ordered Sn0.25Ge0.125Si0.625 (space group Pm, no. 6) | DFT-HSE06 (remark: doubtful: it includes the strain energy of another functional's geometry) | Sn3Si5–Ge3Si5 mixing energy (Pm endmembers as reference): 7.503 meV/atom